Formula; Space group; Case; Theory; Remark; top zone-centre optical mode [cm-1]
ordered Mg2Ta0.5Nb0.5N3; Cm, #8; under 5 GPa; DFT-r2SCAN; without LO-TO splitting; 845
HgAlSCl; P3m1, #156; -; HSE06+D3; without LO-TO splitting; 603
CsBeBrCl2; Cc; +2.4% uniaxial strain along [100]; DFT-r2SCAN; without LO-TO splitting; 593
ordered Zn0.5Cd0.5Cl2; P2221, #17; -; PET-MAD-S 1.6 (machine-learned potential); without LO-TO splitting; 299
lithium potassium tungstate; I-4, #82; -; DFT-PBEsol; without LO-TO splitting; 936
BeHg2Zn2Se5; I-4m2, #119; -2.4% [100] uniaxial strain; DFT-r2SCAN; without LO-TO splitting; 482
Y4ZrAl5; P4/mmm, #123; -; DFT-PBEsol; without LO-TO splitting; 266
lead diselenide; I4/mcm, #140; under 0.5 GPa; MACE-MPA-0 (machine-learned potential); without LO-TO splitting; 206